[HSE06+rVV10 on r2SCAN+rVV10 geometries] one Mo atom on free-standing monolayer 1T-SnS2 with one S vacancy in the upper face (remark: not checked against measurements; a trap on the path costs more to leave; from below, a trap on the path costs more to leave): permeation barrier through the sheet from the upper side, relative to the adsorption site where the atom lands = 0.60 eV, Ea for penetration of the sheet from below, from the landing site = 0.86 eV